Computed values

ordered Sn$_{0.25}$Ge$_{0.75}$S$_{0.5}$Se$_{0.5}$ (R3m, no. 160) (P = 3 GPa) was studied in PBEsol, where its lowest optical-branch frequency at the BZ center (negative for an imaginary mode) equals 48.24 1/cm.
Within PBEsol, ZrTi$_2$AgIn$_2$ (I4/mmm, no. 139) (remark: without LO-TO splitting) is found to have a highest phonon wavenumber at q = 0 (without LO–TO splitting) of 249 1/cm.
Within GFN1-xTB (tight binding), B3 aluminum monophosphide is found to have a V/N of 21.5 A^3/atom.
Within PBEsol, Mg2CdBN3 (P63/mmc) is found to have a lowest optical-branch frequency at the BZ center (negative for an imaginary mode) of 31.21 1/cm.
LaYPt$_2$ (Amm2, no. 38) ((001) biaxial strain, ε = +0.8%) was studied in HISS, where its density of states within about 0.2 eV of the Fermi energy equals 0.525 states/eV per atom, its average v$_F$ equals 5.607 10⁵ m/s, its elastic strain energy equals 1.230 meV per atom and its average in-plane stress (tensile positive) equals 1.030 GPa.
Cu$_2$C$_4$N$_2$H$_4$IBr (P1, no. 1) was studied in PBEsol+D3, where its ΔE$_f$ equals -0.10 eV per atom.
WMo$_2$C$_3$ (Amm2, no. 38) was studied in r2SCAN+rVV10, where its calculated band-gap energy equals 0.00 eV.
Within PET-OMat-S (machine-learned potential), LaPtCu2 (R3m) (on the lattice of LaNiCu2) is found to have a lowest optical-branch frequency at the BZ center (negative for an imaginary mode) of 92.81 1/cm.
ordered Mg$_{0.5}$Hg$_{0.5}$S$_{0.25}$Se$_{0.75}$ (P3m1, no. 156) was studied in PBEsol, where its elastic modulus C$_{44}$ equals 12.57 GPa, its ν (Hill average) equals 0.372, its polycrystalline longitudinal sound velocity equals 3.536 km/s, its transverse acoustic velocity v$_T$ in polycrystalline form equals 1.597 km/s and its elastic Debye temperature θ$_D$ equals 179.7 K.
Within optPBE-vdW, dipotassium disulfide (P6$_3$/mmc, no. 194) (remark: without LO-TO splitting) is found to have a highest phonon wavenumber at q = 0 (without LO–TO splitting) of 419 1/cm.
Al$_4$NP$_2$Sb (P-4m2, no. 115) was studied in HSE06, where its lowest optical-branch frequency at the BZ center (negative for an imaginary mode) equals 69.93 1/cm.
Within PBEsol, Cu$_5$In (C2/m, no. 12) ((001) biaxial strain, ε = +3%) (remark: without LO-TO splitting) is found to have a highest phonon wavenumber at q = 0 (without LO–TO splitting) of 239 1/cm.
Within MN12-SX, ordered Al$_{0.25}$Ga$_{0.75}$P$_{0.75}$As$_{0.25}$ (Pm, no. 6) is found to have a calculated minimum direct band gap of 2.015 eV.
Within r2SCAN+D3(BJ), Hf$_2$TiSe$_6$ (P-3m1, no. 164) (at the lattice parameters of Hf$_2$TiS$_6$) is found to have an average nearest-neighbor distance ⟨d$_{NN}$⟩ of 2.589 Å and an average Se-site bond length (3 nearest neighbors) of 2.589 Å.
ordered W$_{0.75}$Mo$_{0.25}$ (Fm-3m, no. 225) was studied in PBEsol, where its e-ph coupling constant equals 0.312 and its electron MFP at 300 K equals 14.92 nm.
Within r2SCAN, Heusler Co$_2$MnSb (Fm-3m, no. 225) (P = 6 GPa) is found to have a density of states within about 0.2 eV of the Fermi energy of 0.188 states/eV per atom, an average v$_F$ of 8.472 10⁵ m/s, a spin polarisation near the Fermi level of 99.98 % and a highest spin magnetic moment among all atomic sites of 3.632 μ_B.
NbPdGa (P-6m2, no. 187) was studied in r2SCAN, where its unit-cell parameter a equals 4.368 Å, its c equals 2.855 Å, its density ρ equals 9.470 g cm⁻³ and its average nearest-neighbor distance ⟨d$_{NN}$⟩ equals 2.633 Å.
Within HSE06, Ag3PS4 (Pmn21) (+1.5% biaxial strain in the (001) plane, other dimensions held) (remark: without LO-TO splitting) is found to have a highest phonon wavenumber at q = 0 (without LO–TO splitting) of 539 1/cm.
Within PBEsol, Ca$_2$MgSbAs (Cmc2$_1$, no. 36) is found to have a hole effective mass (harmonic mean over directions) of 0.257 m_0, a Voigt–Reuss–Hill shear modulus of 28.85 GPa, an E$_{VRH}$ of 70.63 GPa, a ν (Hill average) of 0.224 and a polycrystalline longitudinal sound velocity of 4.620 km/s.
Within rVV10, Ti$_6$IrPd (I4/mmm, no. 139) is found to have a V/N of 16.3 A^3/atom.
ordered Sn$_{0.8}$Ge$_{0.2}$Te (R-3m, no. 166) was studied in optB88-vdW, where its ΔE$_f$ equals -0.28 eV per atom.
Within HSE06, ordered Ta$_{1.5}$Nb$_{2.5}$Al$_{0.5}$Ga$_{0.5}$Ge (P1, no. 1) is found to have a ΔE$_f$ of -0.40 eV per atom.
ordered Hf$_{0.5}$Ti$_{0.5}$Al (P4/mmm, no. 123) was studied in optB88-vdW, where its V/N equals 17.5 A^3/atom.
Within EV93, InAl$_2$NP$_2$ (Imm2, no. 44) is found to have a calculated minimum direct band gap of 1.353 eV.
Within HSE06+BSE, KHCl2 (I4/mcm) (on the lattice of KHBr2) is found to have a lowest direct exciton binding energy of 1.168 eV, an E$_X$ (lowest bright state) of 5.258 eV and a refractive index n at 589 nm with electron-hole interaction of 1.722.
Within HISS+SOC, ordered CdS$_{0.25}$Te$_{0.75}$ (Pmm2, no. 25) is found to have a calculated minimum direct band gap of 1.432 eV.
Within PBEsol, AgNaCdSiS4 (I-4) is found to have a K$_0$ of 53 GPa.
BaCrNiAs$_2$ (I-4m2, no. 119) (P = 4 GPa) was studied in PBEsol, where its lowest optical-branch frequency at the BZ center (negative for an imaginary mode) equals 103.1 1/cm.
YLu$_5$WO$_{12}$ (P1, no. 1) was studied in r2SCAN+D3(BJ), where its calculated minimum direct band gap equals 3.182 eV.
Within WC, K$_3$TlIn$_2$I$_6$ (Cm, no. 8) is found to have a V/N of 41.2 A^3/atom.
ordered Mg$_{0.5}$Hg$_{0.25}$Zn$_{0.25}$Se (I-42m, no. 121) was studied in HISS+SOC, where its V/N equals 25.8 A^3/atom.
L12 MnNi$_3$ (Pm-3m, no. 221) (+1% strain applied along the [110] axis) was studied in HSE06, where its magnetic moment equals 1.46 μB per atom. Measurements on unstrained MnNi3 (Cu3Au type, Pm-3m) find a saturation moment per atom of 1.1 μB (0 K, ordered state).